DFT results

According to LAK on r2SCAN geometries, GaAs (F-43m) at 6.25% Si occupancy of the As site (1.4×10²¹ Si atoms per cm³) (periodic array of neutral dopants, at the undoped r2SCAN lattice, no spin-orbit coupling) (remark: not checked against measurements) has an energy of the conduction valley at L relative to the band edge (undoped host) of 0.276 eV and a change on doping in the energy of the conduction valley at L relative to the band edge of -0.064 eV.